Calculated properties

| crystal | symmetry | case | functional | remark | result |
|---|---|---|---|---|---|
| orthorhombic HoScS₃ | Pnma | - | GW (G0W0 from r²SCAN) | 4f levels left out | theoretical E_gap 3.20 eV |
| NaAsTe2 | I41md | - | DFT (r2SCAN) | - | crystal density 4.99 g cm⁻³; ΔE vs. competing phases 66 meV/atom; crystal binding energy relative to isolated atoms 2.51 eV per atom |
| BaPbV2O7 | Pc | - | r²SCAN+rVV10 | - | mean atomic volume 15.4 Å³ per atom |
| MgMnO3 | R-3 | temperature: 300 | Boltzmann equation in r²SCAN+U | without scattering by spins | isotropically averaged lattice contribution to the thermal conductivity at 300 K (DFT+U, r2SCAN functional) 22.4 W m-1 K-1; lowest directional κL at 300 K (r2SCAN+U, phonon BTE) 18.26 W m-1 K-1; κ_lat anisotropy ratio (max/min) at 300 K from BTE calculations using r2SCAN with a Hubbard U correction 1.34 |
| trigonal LuCu₆Sc₂In₃O₁₂ | P3̄1m | temperature: 300, grain: 50 | Boltzmann equation in PET-MAD, on a structure that the potential relaxed and DFT didn't | - | Γ_4ph/Γ_total of heat-carrying modes (300 K, BTE, ML potential) 14.8 %; Λ50 at 300 K (phonon BTE, MLIP) 113.2 nm; MLIP lattice thermal conductivity in the a direction at 300 K from the phonon BTE 10.77 W m-1 K-1; lattice thermal conductivity along the b axis at 300 K from the Boltzmann transport equation with a machine-learning potential 10.77 W m-1 K-1; phonon thermal conductivity along the c axis at 300 K from the BTE with an ML potential 9.35 W m-1 K-1; orientationally averaged lattice thermal conductivity κ_lat with grain-boundary scattering (d = 50 nm, T = 300 K, ML potential, BTE) 4.48 W m-1 K-1 |
| tetragonal ordered Cd₀.₅Zn₀.₅S | I4̄2d | - | r²SCAN with the gap of HSE06, with independent particles | - | largest principal refractive index in the long-wavelength limit 2.30; Wemple–DiDomenico oscillator energy 6.5 eV |
| orthorhombic Zn₄Hf₃O₁₀ | Pmn2₁ | - | DFT (r2SCAN) | - | crystal density 7.69 g cm⁻³; ΔE vs. competing phases 43 meV/atom; crystal binding energy relative to isolated atoms 5.88 eV per atom |
| BaN4 | Pnma | - | DFT (r2SCAN) | - | optical transmission window width above the lowest-energy plasmon 7.35 eV; width of the photon-energy interval showing hyperbolic behaviour 0.18 eV; CIELAB chroma C*ab 23; CIE 1976 lightness (L*) 81; a* value -9; b* color value (+ yellow, − blue) 21 |
| tetragonal TlCu₄TeSe₂ | P4/mmm | - | anisotropic Eliashberg theory in r²SCAN | - | Tc within anisotropic Migdal-Eliashberg theory at the r2SCAN level 0.0 K |
| trigonal Ge₂As₂Te₅ | P3̄m1 | - | rev-vdW-DF2 | - | formation enthalpy -0.04 eV per atom |
| triclinic In₃Se₄ | P1 | - | r²SCAN+rVV10 | - | mean atomic volume 27.0 Å³ per atom |
| tetragonal CsPd₂P₂(001) slab | I4/mmm | - | DFT (r2SCAN) | - | surface energy σ 0.33 J/m^2 |
| orthorhombic CsTaB₂O₆ | Pmn2₁ | - | the Bethe-Salpeter equation (on r²SCAN's bands) | - | S1 exciton binding energy (BSE) 0.947 eV; E(first bright exciton) − E(S1) 200 meV; energy difference ΔE between the first non-dark singlet state and the lowest singlet state 22 meV; first bright exciton's total oscillator strength 0.34 per nm³; oscillator strength of the first bright exciton along its strongest polarization direction 1.0 per nm³; exciton singlet–triplet splitting 224.3 meV |
| orthorhombic KAuS | Pnma | - | r²SCAN+rVV10 | - | bulk modulus B0 14 GPa |
| rhombohedral Cu₃Mg₂SbO₆(101̄1) slab | R3̄c | - | DFT (r2SCAN) | may be polar | surface energy σ 1.36 J/m^2 |
| Cu2InGaS4 | I-42m | - | DFT (r2SCAN) | - | crystal density 4.60 g cm⁻³; ΔE vs. competing phases 3 meV/atom; crystal binding energy relative to isolated atoms 3.78 eV per atom |